Calculated properties

Nitrogen atoms inserted at random interstitial positions in IrAl (Pm-3m, #221) (6.1 per 100 lattice sites, begun on the site that a learned potential chose) was studied in DFT (PBEsol) (remark: the interstitials may not be on their most stable site; many interstitials left their starting site), where its RMS atomic displacement from lattice sites equals 0.19 Å, its maximum principal strain of any cell against the equal-volume ideal crystal, uncertainty up to 2 percentage points equals 1.4 %, its average number of aluminum atoms coordinating an interstitial equals 2.6 and its average number of iridium atoms coordinating an interstitial equals 2.1.

Within DFT (PBEsol), Nb randomly substituted for Al in copper dialuminide (I4/mcm, #140) (6.2 per 100 lattice sites, or 9% of the Al sites) is found to have an RMS atomic displacement from lattice sites of 0.18 Å and a maximum principal strain of any cell against the equal-volume ideal crystal, uncertainty up to 2 percentage points of 1.6 %.